First-principles data

Q: What does DFT (r2SCAN) give for orthorhombic In2Ga3As2Sb3 (Imm2, #44)?
A: The formation energy is -0.27 eV/atom.

Q: What does HSE06+D3(BJ) give for orthorhombic MgSn7O8 (Amm2, #38) (remark: doubtful: it includes the strain energy of another functional's geometry)?
A: The formation energy is -1.44 eV/atom.

Q: What does DFT (LDA) give for tetragonal Nb2FeNiSn2 (I-42d, #122)?
A: The formation energy is -0.30 eV/atom.

Q: What does PET-OMat-S (machine-learned potential) give for trigonal Ni6AuAg3Sn2 (P3m1, #156)?
A: The formation energy is 0.03 eV/atom.

Q: What does DFT-PBEsol give for monoclinic Ca2AgAu3Ge2S4Se4 (P2, #3) (remark: doubtful: it relaxed to a cell whose proportions differ from the given one's by over 8%)?
A: The formation energy is -0.61 eV/atom.

Task: estimate the DFT-PBEsol result for orthorhombic Ag2Se (Pnma, #62).
Answer: formation energy -0.04 eV/atom
When Ag2Se (P212121) is measured, the formation enthalpy is -9 kcal/mol, or -0.13 eV/atom (298 K).

Task: estimate the DFT (LDA) result for monoclinic In2GaTeSe2 (Cm, #8) (remark: doubtful: it includes the strain energy of another functional's geometry).
Answer: formation energy -0.42 eV/atom

Task: estimate the SCAN result for trigonal Ta2Nb2Cr3 (P3m1, #156) (remark: doubtful: it includes the strain energy of another functional's geometry).
Answer: formation energy 0.03 eV/atom

Q: What does DFT (LDA) give for monoclinic NbV3O8 (Pm, #6) (remark: doubtful: it includes the strain energy of another functional's geometry)?
A: The formation energy is -2.78 eV/atom.

Q: What does rev-vdW-DF2 give for tetragonal MgLaGa2Al (I-4m2, #119) (remark: doubtful: it includes the strain energy of another functional's geometry)?
A: The formation energy is -0.51 eV/atom.

Q: What does mBEEF give for rhombohedral Ge2O3 (R-3, #148) (remark: doubtful: it includes the strain energy of another functional's geometry)?
A: The formation energy is -1.61 eV/atom.

Q: What does rVV10 give for monoclinic SbS2 (C2/m, #12)?
A: The formation energy is -0.35 eV/atom.

Task: estimate the PET-OMAD-S (machine-learned potential) result for orthorhombic Hf3Rh2CuGaAl2 (Amm2, #38).
Answer: formation energy -0.70 eV/atom

Q: What does MACE-MPA-0+D3(BJ) (machine-learned potential) give for monoclinic Zr2N2O (C2/m, #12)?
A: The formation energy is -2.14 eV/atom.

Task: estimate the DFT-PBEsol result for Hf2Fe3Sn (P63/mmc).
Answer: formation energy -0.34 eV/atom

Q: What does DFT-PBEsol give for Ga5AsNSb3 (Cm)?
A: The formation energy is -0.07 eV/atom.

Task: estimate the N12 result for orthorhombic NbCoAl (Pnma, #62) (remark: doubtful: it includes the strain energy of another functional's geometry).
Answer: formation energy -0.38 eV/atom

Task: estimate the DFT (r2SCAN) result for tetragonal ScTi2PtN (I4/mcm, #140).
Answer: formation energy -1.45 eV/atom

Task: estimate the DFT-PBEsol result for Co10Ni5Pt (Immm).
Answer: formation energy 0.00 eV/atom

Task: estimate the DFT (LDA) result for hexagonal ScNi6Si6 (P6/mmm, #191) (remark: doubtful: it includes the strain energy of another functional's geometry).
Answer: formation energy -0.67 eV/atom

Task: estimate the TM result for a sheet of W5S7Se3 (Cm) (1 layer) (remark: doubtful: it includes the strain energy of another functional's geometry).
Answer: formation energy -0.79 eV/atom

Task: estimate the DFT (r2SCAN) result for Na3Sr2CaSb2Bi (Amm2) (remark: doubtful: it includes the strain energy of another functional's geometry).
Answer: formation energy -0.97 eV/atom

Task: estimate the r2SCAN+SOC result for BaMo3Te3 (P63/m).
Answer: formation energy -0.72 eV/atom

Q: What does optB88-vdW give for 6H-Ba4Ta2O9 (P63/m, #176) (remark: doubtful: it includes the strain energy of another functional's geometry)?
A: The formation energy is -3.36 eV/atom.